crystal, symmetry, system, theory, remark, result
TiW2Mn, F-43m, -, PBEsol+SOC, -, density of states N(E) averaged over approximately EF ± 0.2 eV 0.611 states/eV per atom
Sr3Pd2Ge4, C2/m, "(001) surface, 17.5 Å film", r2SCAN, -, density of states N(E) averaged over approximately EF ± 0.2 eV 0.367 states/eV per atom
W5Mo, C2/m, "(100) surface, 14.2 Å film", r2SCAN, -, density of states N(E) averaged over approximately EF ± 0.2 eV 0.661 states/eV per atom
zirconium copper aluminum silicide (Zr3CuAl3Si2), "P-62m, No. 189", "(10-10) face, 5.8 Å thin film", PBEsol, -, density of states N(E) averaged over approximately EF ± 0.2 eV 0.693 states/eV per atom
intermetallic MgSc2Ir, "Fm-3m, No. 225", "(110) face, 9.4 Å thin film", v2-sregTM, -, density of states N(E) averaged over approximately EF ± 0.2 eV 0.994 states/eV per atom
titanium niobium carbide (Ti2NbC), "C2/m, No. 12", "(110) face, 10.3 Å thin film", r2SCAN, -, density of states N(E) averaged over approximately EF ± 0.2 eV 0.913 states/eV per atom
intermetallic Ni2Al5, -, "(001) thin film, around 10 angstroms thick, outermost aluminum swapped out for titanium", BEEF-vdW, -, density of states N(E) averaged over approximately EF ± 0.2 eV 0.595 states/eV per atom
intermetallic Ag5Sn, -, "(010) thin film, approximately 9 Å thick, {110} in cubic notation, with gold replacing the outermost silver", HISS, -, density of states N(E) averaged over approximately EF ± 0.2 eV 0.220 states/eV per atom
MgSc3In, Cmcm, "(001) surface, 4.6 Å film", PBEsol, -, density of states N(E) averaged over approximately EF ± 0.2 eV 1.564 states/eV per atom
intermetallic RhNi2Zn3, "P4/mmm, No. 123", -, vdW-DF3-opt2, -, density of states N(E) averaged over approximately EF ± 0.2 eV 0.344 states/eV per atom
barium manganese iron phosphide (BaMnFeP2), "I-4m2, No. 119", "(100) face, 7.6 Å thin film", r2SCAN+rVV10, -, density of states N(E) averaged over approximately EF ± 0.2 eV 0.391 states/eV per atom; degree of spin polarisation around EF 51.62 %; highest spin moment of any atom 3.147 μB
intermetallic AgSnBi, "R-3m, No. 166", "(10-11) face, 11.5 Å thin film", SG4, -, density of states N(E) averaged over approximately EF ± 0.2 eV 0.422 states/eV per atom
lithium uranium nitride (Li2UN2), "P-3m1, No. 164", "(11-20) face, 5.2 Å thin film", PBEsol+SOC, doubtful, density of states N(E) averaged over approximately EF ± 0.2 eV 1.110 states/eV per atom; highest spin moment of any atom 0.596 μB; largest magnitude of the atomic orbital moment μL 0.663 μB
intermetallic Ti2W3, -, "(0001) thin film, around 9 Å thick, {111} surface in the parent cubic setting", v2-sregTM, -, density of states N(E) averaged over approximately EF ± 0.2 eV 1.265 states/eV per atom
intermetallic TaNb3Mo, "P-1, No. 2", "(010) face, 10.3 Å thin film", HSE06, -, density of states N(E) averaged over approximately EF ± 0.2 eV 0.805 states/eV per atom
TiZnBi, -, "(001) film, about 14 Å thick ({001} on the underlying tetragonal axes), with Sb for the outermost Bi", HSE06, -, density of states N(E) averaged over approximately EF ± 0.2 eV 0.450 states/eV per atom
iridium zinc germanide (IrZn2Ge), "P63/mmc, No. 194", "(0001) face, 4.1 Å thin film", v2-sregTM, -, density of states N(E) averaged over approximately EF ± 0.2 eV 0.208 states/eV per atom
MgPt5Ag2, I4/mmm, "(100) surface, 7.9 Å film", r2SCAN, -, density of states N(E) averaged over approximately EF ± 0.2 eV 0.761 states/eV per atom
intermetallic In8GaBi2, "Immm, No. 71", "(010) face, 8.0 Å thin film", vdW-DF3-opt1, doubtful, density of states N(E) averaged over approximately EF ± 0.2 eV 0.432 states/eV per atom
CrCo5, Cm, "(010) surface, 3.7 Å film", PBEsol, doubtful, density of states N(E) averaged over approximately EF ± 0.2 eV 1.363 states/eV per atom; degree of spin polarisation around EF -57.15 %; highest spin moment of any atom 1.768 μB
intermetallic WRu2Al, "P4/mmm, No. 123", "(110) face, 8.4 Å thin film", r2SCAN, -, density of states N(E) averaged over approximately EF ± 0.2 eV 0.767 states/eV per atom
Co3Zn, P-6m2, "(11-20) surface, 3.8 Å film", HSE12s, "doubtful: the cells may be in different spin or electronic states, so their differences needn't come from the stated change", density of states N(E) averaged over approximately EF ± 0.2 eV 0.303 states/eV per atom; degree of spin polarisation around EF -18.26 %; highest spin moment of any atom 2.379 μB
MnPd2In, Fm-3m, "(110) surface, 4.5 Å film", PBEsol, doubtful, density of states N(E) averaged over approximately EF ± 0.2 eV 0.546 states/eV per atom
intermetallic SrRh2Ga2, "I4/mmm, No. 139", "(100) face, 4.3 Å thin film", PBEsol, doubtful, density of states N(E) averaged over approximately EF ± 0.2 eV 0.531 states/eV per atom
intermetallic Mg3LaY2Ir3, "Amm2, No. 38", "(010) face, 6.3 Å thin film", mBEEF, -, density of states N(E) averaged over approximately EF ± 0.2 eV 0.534 states/eV per atom
HfTiAsP, P-3m1, "(11-20) surface, 9.0 Å film", BEEF-vdW, -, density of states N(E) averaged over approximately EF ± 0.2 eV 0.590 states/eV per atom
Y3Ru2Au, P4/mmm, "(110) surface, 9.6 Å film", r2SCAN, -, density of states N(E) averaged over approximately EF ± 0.2 eV 0.777 states/eV per atom
Ti6C5O, C2/m, "(010) surface, 9.1 Å film", PBEsol, -, density of states N(E) averaged over approximately EF ± 0.2 eV 0.480 states/eV per atom
intermetallic Pt2Ni3Al5, "P4/mmm, No. 123", -, optPBE-vdW, -, density of states N(E) averaged over approximately EF ± 0.2 eV 0.382 states/eV per atom
intermetallic Mo2Ru4CuAl, "R-3m, No. 166", "(11-20) face, 6.4 Å thin film", HSE06, -, density of states N(E) averaged over approximately EF ± 0.2 eV 0.520 states/eV per atom
Ti3Zn2Ga, P4/mmm, -, r2SCAN+SOC, -, density of states N(E) averaged over approximately EF ± 0.2 eV 0.910 states/eV per atom
intermetallic Ni2AgIn2, -, "(11-20) thin film, around 9 angstroms thick, outermost silver swapped out for gold", HSE06, doubtful, density of states N(E) averaged over approximately EF ± 0.2 eV 0.418 states/eV per atom